HfO2 (space group Pca2_1), Li_Hf center, Δμ at the growth limit of lowest defect ΔH_f | r²SCAN with HSE06 band edges | ΔH_f (E_F = E_VBM + E_g/2): -0.14 eV